Simulation summary

| crystal | space group | system | method | remark | substitution energy [eV] |
|---|---|---|---|---|---|
| Sc<sub>2</sub>GeSb<sub>2</sub>Te<sub>7</sub> | No. 164 | P replacing Te (next to 3 Sc), substitution level 1/21 | vdW-DF3-opt1 | doubtful: it includes the strain energy of another functional's geometry | 1.07 |